Calculated properties

Within r2SCAN, a (100)-oriented surface of Sr2Zn7 [Cmcm] is found to have a γ_surf of 0.59 J/m². LuGaO3 [P6_3cm] was studied in r2SCAN, where its r2SCAN Boltzmann-transport lattice thermal conductivity κ_l along the best-conducting direction at 300 K equals 17.09 W m⁻¹ K⁻¹. Mg2AsN3 [Cmc2_1] was studied in strained cells' stresses (r2SCAN+rVV10), where its longitudinal modulus used as AMSET input equals 246 GPa. SrZn2As2 [P-3m1] was studied in r2SCAN, where its ε_∞ (r2SCAN) equals 10.77. Within r2SCAN+rVV10, sulvanite Cu3NbTe4 [P-43m] is found to have a low-frequency dielectric constant of 9.8. Within r2SCAN, Zn2SnS4 [I-4] is found to have a magnetization M of 0.00 μB/atom. Ti2CN [Imma] was studied in r2SCAN, where its cell volume per atom equals 9.8 Å³ per atom. Li7TaO6 [R3] was studied in HSE06, where its enthalpy of formation equals -2.27 eV/atom. ZnSc2O4 spinel was studied in perturbation theory (r2SCAN), where its electronic contribution to the dielectric constant as entered in AMSET equals 4.1. K2PtTe2 [Cmc21] was studied in r2SCAN+rVV10, harmonic, where its r2SCAN frequency of the softest cell-doubling mode (imaginary shown as negative) equals 9 cm⁻¹, its max. phonon frequency at q = 0 (r2SCAN, without NAC) equals 183 cm⁻¹, its min ω_opt(Γ) (r2SCAN, < 0 if imaginary) equals 13 cm⁻¹, its r2SCAN phonon frequency averaged over all modes equals 108 cm⁻¹, its zero-point energy (r2SCAN) equals 20.0 meV per atom and its ω_upper/ω_lower of the lowest phonon gap (r2SCAN, 1 if none) equals 1. Y3NiSn2 [Pnma] was studied in r2SCAN+rVV10, from the optical spectrum, where its plasma frequency of the Drude term equals 1.48 eV. Mn3As [Cmcm] was studied in r2SCAN, where its max. atomic moment equals 4.00 μ_B, its μ_0M_s equals 0.00 T and its absolute DOS spin polarization at E_F equals 0.00 %. Within r2SCAN, CaTiGeO5 [C2/c] is found to have a shear modulus G of 37 GPa and an E of 101 GPa. Sr2RuNbO6 [P2_1/c] (wavelength: 633, thickness: 10) was studied in r2SCAN, from the optical spectrum, where its plasma frequency of the Drude term equals 2.12 eV. Within HSE06, Ba3Sn2P4 [P2_1/c] is found to have a computed VBM–CBM gap of 1.34 eV. Within r2SCAN, a (11-21)-oriented surface of Fe7Co2 [P-3m1] is found to have a γ_surf of 2.79 J/m². spinel CuIn5S8 was studied in r2SCAN, where its ε_∞ (r2SCAN) equals 7.49. Hg2BeTe3 [Cc] (carriers: holes, per-atom: 0.1) was studied in r2SCAN, where its superconducting critical temperature T_c at a hole concentration of 0.1 per atom in r2SCAN equals 0.0 K, its anisotropic T_c at a doping of 0.1 holes per atom (r2SCAN) equals 0.0 K, its r2SCAN electron-phonon coupling constant λ at a doping of 0.1 holes per atom equals 0.33 and its r2SCAN logarithmically averaged phonon energy ħω_log at a doping of 0.1 holes per atom equals 7.8 meV. A (211)-oriented surface of Sc4Os7Ge6 [Im-3m] was studied in r2SCAN, where its γ_surf equals 1.83 J/m². Within PBEsol, with HSE06's band energies, CdAs2 [I4122] (carriers: holes) (remark: not converged) is found to have a μ_h (best axis, full matrix elements) of 140 cm²/Vs, an in-plane hole mobility (ab plane of a tetragonal, trigonal or hexagonal crystal) of 71 cm²/Vs and a c-axis hole mobility (tetragonal, trigonal or hexagonal crystal) of 140 cm²/Vs. Within r2SCAN, YMoN3 [Pna2_1] is found to have a calculated density of 6.19 g/cc, an E_compound − E_competing phases of 43 meV per atom and a cohesive energy per atom of 5.90 eV/atom. Within HSE06, ZnInGaSe4 [I-4] (temperature: 300) is found to have a HSE06 κ_ph(300 K) along the crystallographic c axis from the Peierls–Boltzmann equation of 7.00 W m⁻¹ K⁻¹. Within HSE06, La2O2(SO4) [C2/c] is found to have a computed VBM–CBM gap of 6.80 eV. In the lab, it shows a band gap of 5.3 eV (monoclinic). Ca2Sc2Pb2O [I4/mmm] was studied in r2SCAN, where its calculated density equals 6.07 g/cc, its E_compound − E_competing phases equals -44 meV per atom, its cohesive energy per atom equals 4.43 eV/atom and its density of states at the Fermi energy equals 0.11 per eV per atom. Within r2SCAN+rVV10, CuMgGaSe3 [Cm] is found to have a magnetization M of 0.00 μB/atom. Fe6CoGe [R-3m] was studied in r2SCAN, where its max. atomic moment equals 2.86 μ_B, its μ_0M_s equals 2.12 T, its absolute DOS spin polarization at E_F equals 21 % and its energetic preference for ferromagnetism over the lowest-lying alternative ordering equals 161 meV per magnetic atom. Within r2SCAN, Ba2YIrO6 [Fm-3m] is found to have a magnetization M of 0.20 μB/atom. TiV2C3 [P-3m1] was studied in PBEsol, where its electrical resistivity at 300 K equals 37.2 μΩ·cm. Within r2SCAN, Ni14AlSn [P4/mmm] (remark: the magnetic order is undecided) is found to have a max. atomic moment of 0.93 μ_B, a μ_0M_s of 0.52 T, an absolute DOS spin polarization at E_F of 73 % and an energetic preference for ferromagnetism over the lowest-lying alternative ordering of 2 meV per magnetic atom. Within r2SCAN, K3ScNb2O8 [P-3m1] is found to have a calculated density of 3.46 g/cc, an E_compound − E_competing phases of 40 meV per atom and a cohesive energy per atom of 5.83 eV/atom. Ac2Ga2Te [R-3m] was studied in rev-vdW-DF2, where its magnetization M equals 0.00 μB/atom. Within r2SCAN, a (010)-oriented surface of TbDy2Pd [Pnma] is found to have a γ_surf of 1.12 J/m².